## L21 HfCo2Sn
DFT (r2SCAN) results
electronic density of states near the Fermi level (within about 0.4 eV): 0.203 states/eV per atom
spin polarisation of the electronic states near the Fermi level: 80.14 %
maximum local spin moment: 1.195 μ_B

## Mg2InVO6 in #146
DFT (r2SCAN) results
harmonic average of the effective mass of holes over crystal directions: 1.276 m_e

## PtPdCdIn in #47
r²SCAN+rVV10 results
remark: doubtful
average electron speed at the Fermi level: 8.253 10⁵ m/s

## HfCoPdIn in #215
PBEsol+DMFT results
long-time d-shell moment in the paramagnet (maximum over sites): 0.647 μ_B
largest unscreened (instantaneous) d-shell local moment: 1.504 μ_B
quasiparticle mass renormalisation: 1.904